DFT results

Cu3AgBr4 (Pm-3m)
functional: DFT-PBEsol
remark: doubtful: the cell and its end members may not have kept one structure
ΔH_mix relative to AgBr (Fm-3m) and CuBr (Fm-3m): 38.41 meV atom⁻¹